{"formula": "α-cristobalite SiO2(101) with 4.9 single silanols per nm²", "case": "band of the torsion of OH bonded to Hf (one mode per cell) at the reacting site after the step Hf-O-H* + SiMe3(NMe2) → Hf-O-SiMe3* + HNMe2 (earlier: HfCl4 binds at O-H and loses Cl as HCl, then H2O replaces the grafted group's Cl with OH, releasing HCl (three times)), 1.6 nm² cell", "xc": "r²SCAN+rVV10", "remark": "such values missed their lab check in r2SCAN+rVV10; the product may have lower forms; less sure, as it couples to atoms that were held", "harmonic wavenumber [cm-1]": 457, "harmonic wavenumber with D in place of H [cm-1]": 350}
{"formula": "H-passivated Si(100)-2×1 surface made up of H–Si–Si–H dimers", "case": "band of the bend of CH bonded to two C and Hf (mixed with the C-C stretch of CH bonded to two C and Hf; the 3rd highest in wavenumber of 6 such; 6 modes per cell) at the reacting site after the step Si-H* + Hf(MeCp)2Me(OMe) → Si-Hf(MeCp)2(OMe)* + CH4, cell area 1.2 nm²", "xc": "PBEsol", "remark": "the product may have lower forms", "harmonic wavenumber (intensity-weighted mean) [cm-1]": 1035}
{"formula": "hydroxylated α-Al2O3(0001), with 15.3 bridging OH per nm²", "case": "band of the symmetric C-H stretch of CH3 bonded to O (2 modes per cell) at the reacting site after the step O-H* + SiPh(OMe)3 → O-SiPh(OMe)2* + MeOH, 1.4 nm² cell", "xc": "rev-vdW-DF2", "remark": "such values missed their lab check in r2SCAN+rVV10; the product may have lower forms", "harmonic wavenumber (intensity-weighted mean) [cm-1]": 2914}
{"formula": "β-Si3N4(0001) (NH2: 6.0 nm⁻², NH: 6.0 nm⁻²)", "case": "band of the Si-N stretch of NH2 bonded to Si (mixed with the motion of the slab's own bonds; 5 modes per cell) at the reacting site before the step Ru(dmbd)(CO)3 → Ru(dmbd)(CO)2* + CO (dmbd = 2,3-dimethylbutadiene), cell area 1.5 nm²", "xc": "PBEsol", "remark": "such values missed their lab check in r2SCAN+rVV10", "harmonic wavenumber (intensity-weighted mean) [cm-1]": 824}
{"formula": "pristine Co(0001) slab", "case": "band of the antisymmetric Hf-Cl stretch of Cl bonded to Hf (one mode per cell) at the reacting site after the step HfCl4 → HfCl3* + Cl*, cell area 0.8 nm²", "xc": "rev-vdW-DF2", "remark": "such values missed their lab check in r2SCAN+rVV10; the product may have lower forms", "harmonic wavenumber [cm-1]": 337}
{"formula": "zinc-blende BAs", "case": "pair made of an As-on-B antisite and interstitial H, charge +1, C3v symmetry, local vibrational mode: the 2nd highest of 2, a bend or wag of H across its bond to As, 2-fold degenerate", "xc": "PBEsol at r²SCAN's lattice", "remark": "the cell may be too small", "harmonic wavenumber (64-site cell, one k-point) [cm-1]": 1087}
{"formula": "monoclinic ZrO2", "sg": "P21/c", "case": "N on O's site, charge +2, at a 3-fold site of O, C1 symmetry, local vibrational mode: the only one, mainly a stretch of O-N", "xc": "HSE06 at r²SCAN's lattice", "remark": "its lab check passed, but had no case like this", "harmonic wavenumber [cm-1]": 1067}
{"formula": "pristine Mo(110) slab", "case": "band of the in-plane vibration of H bonded to three Mo (the lower in wavenumber of 2 such; one mode per cell) at the reacting site after the step H2O → OH* + H* (H2O dissociates at a bond to H), cell area 1.1 nm²", "xc": "PBEsol", "remark": "such values missed their lab check in r2SCAN+rVV10; the product may have lower forms", "harmonic wavenumber [cm-1]": 755}
{"formula": "pristine Ir(111) slab", "case": "band of the antisymmetric Mo-F stretch of F bonded to Mo (the higher in wavenumber of 2 such; one mode per cell) at the reacting site after the step MoF6 → MoF5* + F*, cell area 1.0 nm²", "xc": "PBEsol", "remark": "such values missed their lab check in r2SCAN+rVV10; the product may have lower forms", "harmonic wavenumber [cm-1]": 705}
{"formula": "pristine Ru(0001) slab", "case": "band of the rock of CH3 bonded to C (mixed with the skeletal bend at N bonded to two C and Ru; the 5th highest in wavenumber of 5 such; one mode per cell) at the reacting site after the step SiH3(NiPr2) → SiH3* + NiPr2*, cell area 1.0 nm²", "xc": "r²SCAN+rVV10", "remark": "such values missed their lab check in r2SCAN+rVV10; the product may have lower forms", "harmonic wavenumber [cm-1]": 446, "harmonic wavenumber with D in place of H [cm-1]": 375}
{"formula": "Si0.5Ge0.5(100)-(2×1) at 1 ML H coverage (one H on each dimer atom)", "case": "band of the antisymmetric Hf-N stretch of N bonded to two C and Hf (mixed with the rock of CH3 bonded to N; symmetric N-C stretch of CH3 bonded to N; 2 modes per cell) at the reacting site after the step Si-H* + Hf(NMe2)4 → Si-Hf(NMe2)3* + HNMe2, cell area 1.2 nm²", "xc": "PBEsol", "remark": "one random arrangement of the alloy; the product may have lower forms", "harmonic wavenumber (intensity-weighted mean) [cm-1]": 529}
{"formula": "molybdenite (MoS2)", "sg": "P63/mmc, hexagonal", "case": "pair made of a Ta-on-Mo substitution and interstitial H, 2H polytype, at the measured lattice, charge 0, C2v symmetry, local vibrational mode: the highest of 4", "xc": "HSE06", "harmonic wavenumber [cm-1]": 1572}
{"formula": "polar orthorhombic HfO2", "sg": "Pca21, orthorhombic", "case": "pair made of a N-on-O substitution and a Sc-on-Hf substitution, charge +1, at a 3-fold site of O, C1 symmetry, local vibrational mode: the only one, mainly a stretch of O-N", "xc": "HSE06 at r²SCAN's lattice", "remark": "its lab check passed, but had no case like this", "harmonic wavenumber [cm-1]": 1027}
{"formula": "amorphous InGaZnO4 with 6.9 OH per nm²", "case": "band of the O-H stretch of hydrogen-bonded OH bonded to two Zn (one mode per cell) at the reacting site after the step O-SiH2(NEt2)* + H2O → O-SiH2(OH)* + HNEt2 (earlier: SiH2(NEt2)2 binds at O-H and loses NEt2 as HNEt2), 1.2 nm² cell", "xc": "PBEsol", "remark": "such values missed their lab check in r2SCAN+rVV10; one small patch, and a learned potential made the glass; the product may have lower forms", "harmonic wavenumber [cm-1]": 3430}
{"formula": "hexagonal La2O3", "sg": "P-3m1, trigonal", "case": "pair made of an Al-on-La substitution and a Si-on-La substitution, charge -1, C1 symmetry, local vibrational mode: the highest of 7, mainly a stretch of O-Al", "xc": "r2SCAN", "remark": "its lab check passed, but had no case like this; the structure may be metastable in r2SCAN", "harmonic wavenumber [cm-1]": 721, "harmonic wavenumber (³⁰Si in place of ²⁸Si at the defect's Si) [cm-1]": 720, "harmonic wavenumber (¹⁸O in place of ¹⁶O at an O 1.77 Å from the defect's Al) [cm-1]": 709}
{"formula": "wurtzite GaN", "case": "pair made of interstitial F and interstitial F, charge -2, Cs symmetry, local vibrational mode: the highest of 3 found about its light atoms, shared by the defect's F and F, in a phonon gap", "xc": "HSE06 at r²SCAN's lattice", "remark": "its lab check passed, but had no case like this", "harmonic wavenumber (72-site cell, one k-point) [cm-1]": 460}
{"formula": "zinc-blende GaP", "sg": "F-43m", "case": "N on P's site next to a vacancy of Ga, charge -1, C3v symmetry, local vibrational mode: the 2nd highest of 2, in a phonon gap", "xc": "PBEsol at r²SCAN's lattice", "remark": "its lab check passed, but had no case like this; the cell may be too small", "harmonic wavenumber (64-site cell, one k-point) [cm-1]": 290}
{"formula": "bixbyite In2O3", "case": "pair made of a C-on-O substitution and a Ti-on-In substitution, charge +1, C1 symmetry, local vibrational mode: the highest of 2", "xc": "HSE06 at r²SCAN's lattice", "remark": "its lab check passed, but had no case like this", "harmonic wavenumber [cm-1]": 871}
{"formula": "zinc-blende InP", "sg": "F-43m", "case": "vacancy of P next to interstitial H, charge 0, C2v symmetry, local vibrational mode: the 2nd highest of 3, a bend or wag of H across its bonds to In and In", "xc": "r2SCAN", "remark": "the cell may be too small; may depend on the cell's size and k-points", "harmonic wavenumber [cm-1]": 668, "harmonic wavenumber (D in place of the defect's H) [cm-1]": 475}
{"formula": "pristine rutile SnO2(110) surface", "case": "band of the antisymmetric Sn-O stretch of O bonded to Hf and three Sn (the higher in wavenumber of 2 such; one mode per cell) at the reacting site after the step HfCl4 → HfCl3* + Cl*, cell area 1.3 nm²", "xc": "PBEsol", "remark": "such values missed their lab check in r2SCAN+rVV10; the product may have lower forms; less sure, as it couples to atoms that were held", "harmonic wavenumber [cm-1]": 586}
{"formula": "wurtzite ZnO", "case": "pair made of an Ag-on-Zn substitution and an Al-on-Zn substitution, charge +1, C1 symmetry, local vibrational mode: the 6th highest of 8, in a phonon gap", "xc": "r2SCAN", "remark": "its lab check passed, but had no case like this", "harmonic wavenumber [cm-1]": 316}
{"formula": "pristine Cu(111) slab", "case": "band of the bend of CH bonded to two C and Ru (the 5th highest in wavenumber of 6 such; 2 modes per cell) at the reacting site after the step RuCp2 → Ru(C5H5)* + C5H5*, cell area 0.9 nm²", "xc": "r²SCAN+rVV10", "remark": "such values missed their lab check in r2SCAN+rVV10; the product may have lower forms", "harmonic wavenumber (intensity-weighted mean) [cm-1]": 886}
{"formula": "3C-SiC", "sg": "F-43m", "case": "interstitial N, 3C polytype, charge 0, C2v symmetry, local vibrational mode: the highest of 4, mainly a stretch of C-N", "xc": "r2SCAN", "harmonic wavenumber [cm-1]": 1314, "harmonic wavenumber (¹⁵N in place of ¹⁴N at the defect's N) [cm-1]": 1294, "harmonic wavenumber (¹³C in place of ¹²C at a C 1.39 Å from the defect's N) [cm-1]": 1288}